Simulation summary

Fe5Al3B2 [P4/mbm], O substituting for B, 25% O | PBEsol | DOS within ~0.4 eV of E$_F$ 0.884 states/eV per atom | spin polarization near the Fermi level -33.38 % | total spin moment per cell 9.165 μ_B | maximum local spin moment 2.077 μ_B
TiSnTaS$_6$ [Cm] | r²SCAN | DOS within ~0.4 eV of E$_F$ 0.324 states/eV per atom
HfMoN [P3m1] | r²SCAN | DOS within ~0.4 eV of E$_F$ 0.351 states/eV per atom
Fe$_5$GaP [P4/mmm] | r²SCAN | DOS within ~0.4 eV of E$_F$ 0.566 states/eV per atom | spin polarization near the Fermi level -17.02 % | maximum local spin moment 2.592 μ_B
MnFeSi$_2$ [P4/mmm], ruthenium atom occupying an iron lattice site, 1 out of 8 | PBEsol | substitutional energy 0.1 eV
V$_7$Ni [I4/mmm], copper atom occupying a nickel lattice site, 1 out of 4 | HSE06 | DOS within ~0.4 eV of E$_F$ 0.768 states/eV per atom
RbTlZn$_2$Sb$_2$ [P-3m1] | MACE-MPA-0 (machine-learned potential) | incompressibility 28 GPa
SrRh2Zn2 [I4/mmm] | r2SCAN+SOC | DOS within ~0.4 eV of E$_F$ 0.540 states/eV per atom
Hf$_3$Zr$_2$S$_9$Te, nitrogen atom occupying a sulfur lattice site (site 3 of 9) in a sheet, 1 out of 18 | PBEsol (remark: doubtful) | electron work function 6.0 eV
LiVOsPb [F-43m] | PBEsol+DMFT | largest paramagnetic-state d-shell local moment at long times 0.095 μ_B | largest instantaneous d-shell magnetic moment 1.874 μ_B
Hf$_8$C$_4$N [R-3m], silicon atom occupying a carbon lattice site (site 1 of 2), 1 out of 8 | HSE06 (remark: doubtful: it includes the strain energy of another functional's geometry) | substitutional energy 2.6 eV
Ag$_2$HgSiSe$_2$Te$_2$ [Aem2] | MACE-MPA-0+D3(BJ) (machine-learned potential) | frequency of the highest optical mode at Γ in the computed cell 367.1 cm-1
rocksalt GaN, tantalum atom occupying a gallium lattice site, 1 out of 27 | rev-vdW-DF2 | calculated maximum gap around the Fermi energy 0.524 eV | calculated energy gap between occupied and unoccupied states 0.000 eV [experimental value: undoped GaN (P63mc): band gap 3.5 eV (bulk)]
Ba$_2$N$_2$At [C2/c] | PBEsol (remark: without LO-TO splitting) | top zone-centre optical mode 1302 cm-1
TiOBr [Pmmn], chlorine atom occupying a bromine lattice site, 1 out of 8 | rVV10 (remark: doubtful: the average over energy may be far from the value at the Fermi level itself, and can even change the other way) | DOS within ~0.4 eV of E$_F$ 0.565 states/eV per atom
Ge$_2$STe [R3m] | PBEsol | a-axis lattice constant 3.970 Å | length of lattice vector c 19.71 Å
Nb$_3$Se$_4$ [P6$_3$/m], tellurium atom occupying a selenium lattice site (6-fold site), 1 out of 24 | r²SCAN | a-axis lattice constant 10.16 Å | length of lattice vector c 3.497 Å | avg. dopant–NN distance (6 neighbors) 2.831 Å | volume change per atom 1.372 %
(110)-oriented NbCr surface [Pm-3m], d$_{slab}$ = 8.7 Å | PBEsol | DOS within ~0.2 eV of E$_F$ 1.130 states/eV per atom
Ta4B3Sn [P63/mmc], neutral Sn-on-Ta antisite (6-fold site), 48-atom cell | HSE06 | DOS within ~0.4 eV of E$_F$ 0.217 states/eV per atom
Pt5Ag6, (100) film, about 9 Å thick ({211} on the underlying cubic axes), with Ni for the outermost Pt | r²SCAN | net magnetic moment μ 0.2 μB/atom
In$_2$NP [P3m1], tellurium atom occupying a phosphorus lattice site (site 1 of 2), 1 out of 8 | PBEsol | substitutional energy 0.4 eV
Si$_4$Sn$_3$Ge [P-43m], arsenic atom occupying a germanium lattice site, 1 out of 4 | r²SCAN | DOS within ~0.4 eV of E$_F$ 0.161 states/eV per atom
CsRbAuP [P2$_1$/m], neutral vacancy on the rubidium sublattice, simulation box of 32 atoms | r2SCAN+D4 (remark: doubtful: the moment doesn't fit the electron count, so bands are partly filled on this k-mesh) | total spin moment per cell 0.870 μ_B | maximum local spin moment 0.084 μ_B
(111)-oriented Y$_6$Al$_2$O surface [Fm-3m], d$_{slab}$ = 21.8 Å | MACE-MPA-0 (machine-learned potential) | surface energy σ 1.1 J m⁻²
HfZr$_2$NbN$_4$ [R-3m], carbon atom occupying a nitrogen lattice site (next to 3 Hf and 3 Zr), with 25% carbon | PBEsol+DMFT | largest paramagnetic-state d-shell local moment at long times 0.080 μ_B | largest instantaneous d-shell magnetic moment 1.601 μ_B
Ga6P5Sb [Cm], Cd substituting for Ga (site 1 of 4), 1 in 18 | r2SCAN+rVV10 | substitutional energy 1.2 eV
La$_8$CoPd$_3$ [R-3m] | MACE-MPA-0 (machine-learned potential) (remark: doubtful: it relaxed to a cell whose proportions differ from the given one's by over 8%) | incompressibility 30 GPa
SrIr$_2$GaSn [P4/nmm], neutral carbon interstitial, vs. pure elements, 30 atoms/cell | r²SCAN | E$_{form}$ 2.0 eV
LaYAuSi3 [Fmmm], neutral Y vacancy, 24-atom cell | vdW-DF | DOS within ~0.4 eV of E$_F$ 0.382 states/eV per atom
Sc$_4$Co$_3$Ga [P4/mmm], zinc atom occupying a gallium lattice site, 1 out of 4 | PBEsol | substitutional energy 0.5 eV
(100)-oriented CuBiS$_2$ surface [Fdd2], d$_{slab}$ = 7.6 Å | HISS | conduction band minimum below the vacuum level 3.1 eV
Hf$_2$TaMoSi$_2$ [Pmc2$_1$] | PBEsol | DOS within ~0.4 eV of E$_F$ 0.307 states/eV per atom